DFT results

According to r2SCAN+rVV10, Ti3Se2S4 (P3m1) has an interband ε2 (0.5 eV) of 1.3, an interband ε2 (0.75 eV) of 8.3, an interband ε2 (1 eV) of 10, an interband ε2 (1.25 eV) of 12, an interband ε2 (1.5 eV) of 21 and an interband ε2 (2 eV) of 13.
At the r²SCAN level, PtNb3N (Cmcm) shows an interband ε2 (3 eV) of 17 and an interband ε2 (5 eV) of 12.